Calculated properties

At the level of a mean-field microkinetic model on rev-vdW-DF2 (worse than guessing on published processes), the ABC-type Hf(N(CH3)2)4/SiH4/H2 thermal ALD process for HfSi on Si-terminated HfSi(210) (axes b < c < a) (doses: 10 Pa for 2 s then 100 Pa for 10 s then 100 Pa for 10 s, with 5 s purges) (remark: this model missed its lab check; growth from the precursor alone may be false; the model has no sink for the precursor's carbon, so any that stays limits growth; saturation is unsure, as dense layers rebuild the surface; self-limited growth, off the film's composition, with solid Si3N4 favoured; the precursor alone deposits more if its residues can form a compound) shows a net Hf growth per cycle (300 °C) of 0.90 atoms/nm² and a net Si growth per cycle (300 °C) of 1.8 atoms/nm².